Calculated properties

Task: estimate the MACE-MPA-0 (machine-learned potential) result for Sn2Cd2SSe3 [R3m].
Answer: volume 25.0 Å³/atom

Q: What does PET-MAD-S 1.6 (machine-learned potential) give for cristobalite-type aluminium orthophosphate [#82] (+2.25% uniaxial deformation along [100])?
A: The energy relative to the unstrained cell is 1.512 meV/atom and the uniaxial stress, positive in tension is 1.361 GPa.

Task: estimate the HSE06 hybrid DFT result for CaAgSi₃ [#107].
Answer: calculated band gap 0.00 eV

Task: estimate the r2SCAN-L result for Sr2TlTaO6 [Fm-3m].
Answer: calculated smallest direct gap 3.193 eV